Computed values

Formula & Space group & Method & Result \\
\hline
cubic Ba$_{2}$SrMoO$_{6}$ & Fm$\bar{3}$m, #225 & r2SCAN meta-GGA & average net Bader charge per Ba atom 1.62 e; average net Bader charge per Sr atom 1.57 e; average net Bader charge per Mo atom 2.90 e; average net Bader charge per O atom -1.28 e \\
orthorhombic BaMnO$_{2}$Cl & Cmcm, #63 & r2SCAN+U & average net Bader charge per Ba atom 1.63 e; average net Bader charge per Mn atom 1.72 e; average net Bader charge per O atom -1.26 e; average net Bader charge per Cl atom -0.83 e \\
monoclinic Ag$_{5}$SbTe$_{6}$ & C2/m, #12 & r2SCAN+rVV10 & average net Bader charge per Ag atom 0.19 e; average net Bader charge per Sb atom 0.57 e; average net Bader charge per Te atom -0.25 e \\
rhombohedral Fr$_{2}$NaRh$_{3}$F$_{12}$ & R$\bar{3}$m, #166 & r2SCAN meta-GGA & average net Bader charge per Fr atom 0.96 e; average net Bader charge per Na atom 0.91 e; average net Bader charge per Rh atom 1.69 e; average net Bader charge per F atom -0.66 e \\
rhombohedral LaPd$_{4}$ZnAl$_{2}$ & R$\bar{3}$m, #166 & r2SCAN meta-GGA & average net Bader charge per La atom 1.56 e; average net Bader charge per Pd atom -1.34 e; average net Bader charge per Zn atom 0.46 e; average net Bader charge per Al atom 1.66 e \\
BeGeN2 & Pna21 & r2SCAN meta-GGA & average net Bader charge per Be atom 1.73 e; average net Bader charge per Ge atom 2.07 e; average net Bader charge per N atom -1.90 e \\
tetragonal SrPb$_{3}$Se$_{4}$ & I4/mmm, #139 & r2SCAN+rVV10 & average net Bader charge per Sr atom 1.50 e; average net Bader charge per Pb atom 0.94 e; average net Bader charge per Se atom -1.08 e \\
Ba2Cu4USe6 & P21/c & r2SCAN meta-GGA & average net Bader charge per Ba atom 1.47 e; average net Bader charge per Cu atom 0.33 e; average net Bader charge per U atom 1.89 e; average net Bader charge per Se atom -1.03 e \\
MnPd6Ag & P4/mmm & r2SCAN meta-GGA & average net Bader charge per Mn atom 0.99 e; average net Bader charge per Pd atom -0.19 e; average net Bader charge per Ag atom 0.15 e \\
orthorhombic Ca$_{3}$Pd$_{3}$Pt & Cmcm, #63 & r2SCAN meta-GGA & average net Bader charge per Ca atom 1.37 e; average net Bader charge per Pd atom -1.01 e; average net Bader charge per Pt atom -1.09 e \\
orthorhombic Mg$_{3}$Co$_{2}$P$_{2}$ & Cmcm, #63 & r2SCAN meta-GGA & average net Bader charge per Mg atom 1.60 e; average net Bader charge per Co atom -0.84 e; average net Bader charge per P atom -1.56 e \\
tetragonal La$_{2}$MgIr$_{4}$Ge$_{3}$ & P$\bar{4}$m2, #115 & r2SCAN meta-GGA & average net Bader charge per La atom 1.62 e; average net Bader charge per Mg atom 1.56 e; average net Bader charge per Ir atom -1.31 e; average net Bader charge per Ge atom 0.14 e \\
trigonal HgGaPaCl$_{6}$ & P$\bar{3}$1c, #163 & r2SCAN+rVV10 & average net Bader charge per Hg atom 0.08 e; average net Bader charge per Ga atom 0.80 e; average net Bader charge per Pa atom 2.63 e; average net Bader charge per Cl atom -0.59 e \\
Ba8InGa2 & Imm2 & r2SCAN meta-GGA & average net Bader charge per Ba atom 0.83 e; average net Bader charge per In atom -2.24 e; average net Bader charge per Ga atom -2.18 e \\
monoclinic Mg$_{2}$VNi$_{3}$Sb$_{3}$ & Cc, #9 & r2SCAN meta-GGA & average net Bader charge per Mg atom 1.61 e; average net Bader charge per V atom 1.12 e; average net Bader charge per Ni atom -0.86 e; average net Bader charge per Sb atom -0.59 e \\
CsLiCu2Cl4 & I222 & r2SCAN+rVV10 & average net Bader charge per Cs atom 0.86 e; average net Bader charge per Li atom 0.90 e; average net Bader charge per Cu atom 0.54 e; average net Bader charge per Cl atom -0.71 e \\